Crystal & Symmetry & Theory & Remark & Magnetic moment per atom [μ_B/atom] \\
\hline
Ba2CrO4 & Cmce & r²SCAN+U & - & 0.00 \\
CoRb₃F₆ & #14 & r²SCAN+U & the magnetic order is undecided & 0.00 \\
VMnBr₆ & #148 & r²SCAN+U & - & 0.75 \\
InBiRb₂F₆ & #12 & r²SCAN & - & 0.00 \\
LiBO₂ & #166 & r²SCAN & - & 0.00 \\
BeTiSi & #194 & PBE & - & 0.00 \\
Nb3CoB4 & Immm & PBE & - & 0.00 \\
Co₃FeY₂ & #194 & PBE & - & 0.82 \\
Os₃Ca₂B₅ & #5 & r²SCAN & - & 0.00 \\
Pt2Bi & Fd-3m & r²SCAN & - & 0.00 \\
RuMn₃Lu₂Si₄ & #12 & r²SCAN & - & 0.03 \\
Re₂W₂ScB₅ & #63 & r²SCAN & - & 0.00 \\
NiRa₃O₅ & #140 & r²SCAN+U & - & 0.44 \\
BiBa₂F & #63 & r²SCAN+rVV10 & - & 0.00 \\
rhombohedral FeF3 & R-3c & PBE+U & - & 0.00 \\
HfMgAg₂O₄ & #12 & PBE & - & 0.00 \\
HfLuBO₅ & #15 & r²SCAN & - & 0.00 \\
CsTl4F5 & C2/m & r²SCAN+rVV10 & - & 0.00 \\
AlScBeS₄ & #14 & r²SCANh & - & 0.00 \\
As₄S₇ & #1 & r²SCAN+D4 & - & 0.00 \\
ScB₃O₆ & #176 & r²SCAN & - & 0.00 \\
Gd₂BaP₂ & #139 & r²SCAN & - & 0.00 \\
GeI₄ & #217 & r²SCAN+rVV10 & - & 0.00 \\
NiGeS & Pca21 & r²SCAN+rVV10 & - & 0.00 \\